Calculated properties

Compound; Symmetry; System; Theory; Remark; Result
MoP (molybdenum phosphide); P-6m2; cadmium incorporated on the molybdenum sublattice (Cd_Mo); optB86b-vdW on r²SCAN geometries; not checked against measurements; solution energy (against bulk Cd and bulk Mo) 3.67 eV
TaN (tantalum nitride); P-62m; potassium incorporated on the tantalum sublattice (K_Ta), most stable of the symmetry-inequivalent sites; RPBE on r²SCAN geometries; "not checked against measurements; may not be converged with the cell's size"; solution energy (against bulk K and bulk Ta) 5.18 eV
Ni2Al3; P-3m1; gallium incorporated on the nickel sublattice (Ga_Ni); RPBE on r²SCAN geometries; not checked against measurements; solution energy (against bulk Ga and bulk Ni) 1.57 eV
HfC (hafnium carbide); Fm-3m; aluminum incorporated on the carbon sublattice (Al_C), Δμi ≤ 0 and vacancy E_f ≥ 0 as the only bounds on the rich limits, no limits from other compounds; RPBE on r²SCAN geometries; not checked against measurements; "solution energy (Hf-rich, Al from bulk Al) 3.71 eV; solution energy (C-rich, Al from bulk Al) 4.83 eV"
ZrO2 with an amorphous structure; -; one triplet O2 molecule, lowest-energy site in one cell, centered 1.92 Å from the nearest atom of the pristine glass, shortest contact O–Zr 2.37 Å; r²SCAN on r²SCAN+rVV10 geometries; "not checked against measurements; a learned potential made the glass; the search can miss sites where the gas takes an electron or reacts"; solution energy (from the free gas, negative if bound) 1.13 eV
added Au atom in a-W50Si20N30; -; starting positions at the largest voids, after relaxation, mean over sites; RPBE on r²SCAN geometries; "not checked against measurements; a learned potential made the glass; an estimate, as the glass settled further at some sites"; solution energy (against bulk Au) 1.32 eV
NbAl3 (niobium trialuminide); I4/mmm; cobalt incorporated on the niobium sublattice (Co_Nb), Δμi ≤ 0 and vacancy E_f ≥ 0 as the only bounds on the rich limits, no limits from other compounds; optB86b-vdW on r²SCAN geometries; not checked against measurements; "solution energy (Nb-rich, Co from bulk Co) 1.53 eV; solution energy (Al-rich, Co from bulk Co) -0.15 eV"
MoSi2; I4/mmm; Cr on Si's site; RPBE on r²SCAN geometries; "not checked against measurements; may not be converged with the cell's size"; solution energy (against bulk Cr and bulk Si) 2.25 eV
ZrSi2 (zirconium disilicide); Cmcm; gold incorporated on the silicon sublattice (Au_Si), most stable of the symmetry-inequivalent sites; RPBE on r²SCAN geometries; not checked against measurements; solution energy (against bulk Au and bulk Si) -0.11 eV
VN (vanadium nitride); P-6m2; gallium incorporated on the vanadium sublattice (Ga_V); DFT-r2SCAN; not checked against measurements; solution energy (against bulk Ga and bulk V) 4.87 eV
added Zn atom in a-GeO2; -; charge q = +1, EF − E_VBM = Eg/2, mean of the per-cell minimum-energy sites; HSE06 on r²SCAN geometries; "not checked against measurements; a learned potential made the glass; charge or spin leaves the guest in some cells; an electronic state is unsure"; solution energy (against a free Zn atom) -1.09 eV
OsAl; Pm-3m; palladium incorporated on the aluminum sublattice (Pd_Al), Δμi ≤ 0 and vacancy E_f ≥ 0 as the only bounds on the rich limits, no limits from other compounds; DFT-r2SCAN; not checked against measurements; "solution energy (Os-rich, Pd from bulk Pd) 1.38 eV; solution energy (Al-rich, Pd from bulk Pd) 2.27 eV"